First-principles data

compound; space group; functional; crystal density [g/cm3]
Ti2OF5; P3221, no. 154; r²SCAN+U; 3.05